| Compound | Symmetry | System | Method | Remark | Result |
|---|---|---|---|---|---|
| gaseous MoOCl(OMe)⁻ | - | doublet, anion of: chloro(methoxo)oxomolybdenum | r²SCAN-D4//ωB97X-D3(BJ) | - | electronic energy of the quartet relative to the doublet 0.14 eV |
| CHCHCHCHC adsorbed on the Ru(10-15) surface | - | - | r²SCAN+rVV10//rev-vdW-DF2 | the same calculation in rev-vdW-DF2 missed its lab check | formation energy (against CH4(g) and H2(g)) 3.90 eV |
| the gas-phase ion-pair formation e⁻ + CoCp(CO) → Co(CO)⁺ + Cp⁻ + e⁻ | - | - | PBE0-D3(BJ)//ωB97X-D3(BJ) | not checked against measurements | thermochemical threshold energy at 0 K 8.90 eV |
| CH3F adsorbed on bare Mo(110) | - | coverage 0.89 per nm², intact | r²SCAN+rVV10 | - | deformation energy of the surface 0.04 eV; deformation energy of the adsorbate 0.02 eV; interaction energy of the deformed adsorbate and surface -0.52 eV; nonlocal dispersion term of the adsorption energy -0.18 eV; zero-point energy change on adsorption 0.03 eV; highest harmonic wavenumber of the adsorbate 3156 cm-1 |
| fluorite-type AuGa2 | - | (001) single crystal, in-plane transport perpendicular to [110], fully diffuse surface scattering (p = 0) | r²SCAN + a Boltzmann size-effect model | not checked against measurements; its bulk resistivity comes from a calculation that missed its lab check | thin-film resistivity at 295 K (5 nm thick) 19.7 μΩ cm; thin-film resistivity at 295 K (10 nm thick) 15.4 μΩ cm; thin-film resistivity at 295 K (20 nm thick) 12.8 μΩ cm |
| otherwise H-terminated 4H-SiC(000-1) | - | reaction SiCl3CH3(g) → SiCl2CH3* + Cl* (dissociative adsorption) at two neighbouring top atoms (bare C and bare C), lateral cell area of 0.98 nm² | transition-state theory on rev-vdW-DF2//r²SCAN+rVV10 | r2SCAN+rVV10 missed its lab check on barriers; a spin crossing wasn't calculated | log10 of the rate of crossing the barrier in s⁻¹ (from the gas at 1 Torr, per free site, 1100 °C) -0.3; log10 of the rate of crossing the barrier in s⁻¹ (from the gas at 1 Torr, per free site, 1350 °C) 0.0; log10 of the rate of crossing the barrier in s⁻¹ (from the gas at 1 Torr, per free site, 1600 °C) 0.3; log10 of the rate constant of crossing the barrier in s⁻¹ (from the adsorbed state, 1100 °C) 9.1; log10 of the rate constant of crossing the barrier in s⁻¹ (from the adsorbed state, 1350 °C) 9.5 |
| a-Al2O3 with a surface OH coverage of 7.2 per nm² | - | reaction [CH3O3S]* + MoCl5 → Cl* + [CH3O3S]MoCl4 at a full inhibitor layer of methanesulfonic acid (bound by MeSO3H + OH* → CH3SO3* + H2O; 3.6 per nm²), less one molecule per cell,, 1.11 nm² supercell, gas pressure 10 Pa | transition-state theory on r²SCAN+rVV10 | not checked against measurements; from a constrained structure, not a true saddle; one patch of a glass that a learned potential made; the slab has a lower form; with estimated vibrations | log10 of the prefactor of the reaction from the adsorbed state in s⁻¹ (400 °C) 13.2; log10 of the rate constant of the reaction from the adsorbed state in s⁻¹ (400 °C) 5.4 |
| native oxide of molybdenum, modeled as amorphous MoO3 with 4.1 OH per nm² | - | reaction [C6H6N]* + MoCl5 → Cl* + [C6H6N]MoCl4 at a full inhibitor layer of aniline (bound by aniline + OH* → C6H6N* + H2O; 2.7 per nm²), slab cell with a surface area of 1.46 nm² | HSE06-D3(BJ)//r²SCAN+rVV10 | not checked against measurements; one patch of a glass that a learned potential made | reaction energy (from the separated reactants to the adsorbed products) 0.06 eV |
| gas-phase reaction RhI3 + H2 → RhHI2 + HI | - | - | ωB97M-V//PBE0-D3(BJ) | not checked against measurements; a ground state's spin is unsure | reaction enthalpy at 298 K 38.6 kJ/mol; Gibbs energy of reaction at 298 K and 1 bar 27 kJ/mol; Gibbs energy of reaction at 500 K and 1 bar 17 kJ/mol; Gibbs energy of reaction at 700 K and 1 bar 8 kJ/mol |
| ZrCp(NMe2)3 adsorbed on α-quartz SiO2(0001) with 9.7 geminal silanols per nm² | - | associative (non-dissociative) adsorption at 0.70 nm⁻² | r²SCAN+rVV10 | - | net Bader charge on the adsorbate 0.10 e; vacuum level shift on adsorption -0.59 eV |
| a-InZnO (In:Zn = 1:1) | - | Zn atom (bonded to 5 O; 2.37 Å from the defect) at interstitial H (charge -1; as a hydroxyl; nearest metals Zn at 2.4 Å, Zn at 2.4 Å, Zn at 2.5 Å, In at 2.7 Å and In at 3.0 Å) | HSE06 on r²SCAN geometries | such values missed their lab check; a learned potential made the glass; it may ionize in a larger cell; metals trap two of the electrons, and in HSE06 such forms are almost never as stable as charge +1 | quadrupole coupling C_Q of ⁶⁷Zn 22.8 MHz |
| bixbyite In2O3 | Ia-3 | P on O's site, charge +1, P relaxed off the site | DFT (PBEsol) | - | on-site force constant of P (softest direction) 9.2 eV/Å²; on-site force constant of P (intermediate direction) 19.1 eV/Å²; on-site force constant of P (stiffest direction) 23.8 eV/Å² |